Computed values

| Formula | System | Method | Result |
|---|---|---|---|
| gaseous SeMe(nPr) | - | PBE0-D3(BJ) | min. d(Se-C) (central atom–ligand) 1.941 Å; longest selenium-carbon distance from centre to ligand 1.953 Å; IAO partial charge of the central Se atom 0.13 e; q(Se) of the central atom from Bader analysis 0.16 e |
| gaseous Se(CF3)2⁻ | doublet, anion of: bis(trifluoromethyl)selenium | ωB97X-D3(BJ) | shortest centre–ligand Se–C bond distance 1.920 Å; longest centre–ligand distance r_max(Se–C) 2.649 Å; θ(C–Se–C) 87 deg |
| gaseous SeMe(CF3) | - | PBE0-D3(BJ) | min. d(Se-C) (central atom–ligand) 1.941 Å; longest selenium-carbon distance from centre to ligand 1.949 Å; IAO partial charge of the central Se atom 0.16 e; q(Se) of the central atom from Bader analysis 0.28 e |
| gaseous SeMe(iPr) | name: isopropyl(methyl)selenium | ωB97X-D3(BJ) | shortest centre–ligand Se–C bond distance 1.934 Å; longest centre–ligand distance r_max(Se–C) 1.954 Å; θ(C–Se–C) 98 deg |